Calculated properties

CoPdSi$_2$ (P2$_1$, No. 4) was studied in PET-OMat-S (machine-learned potential), where its VRH shear modulus G equals 53.27 GPa, its aggregate Young's modulus Y (VRH) equals 145.7 GPa, its highest Γ-point phonon frequency of the simulation cell equals 353.6 cm^-1, its Poisson's ratio (Voigt–Reuss–Hill average) equals 0.367, its polycrystalline P-wave velocity equals 5.891 km/s and its speed of sound (shear waves, polycrystal) equals 2.700 km/s.
Within r2SCAN+rVV10, Ge2Po2TeS (P-1) (2 + 2 superlattice) (remark: doubtful: it includes the strain energy of another functional's geometry) is found to have a formation energy from the elements of -0.02 eV per atom.